We ran transition-state theory on r2SCAN+rVV10 (no better than guessing on published processes) on the initial uptake of tricarbonyl(cycloheptatriene)molybdenum after the inhibitor 3-hexyne (100 Pa; a layer with a one-molecule gap in each cell wherever it stays) on pristine W(110) compared with an amorphous Si₃N₄ surface carrying 4.3 NH₂ and 4.3 NH groups per nm² (precursor at 10 Pa) (remark: this method missed its lab check on sticking probabilities; first steps on ideal surfaces, not a film's selectivity; one patch of a glass that a learned potential made; the slab has a lower form; this approach missed its lab check on selectivity; uptake on W(110) is rough) and found that its log10 of the uptake rate on W(110) over that on Si3N4 (150 °C) is 11.2, its log10 of the uptake rate on W(110) over that on Si3N4 (250 °C) is 8.5 and its log10 of the uptake rate on W(110) over that on Si3N4 (350 °C) is 6.7.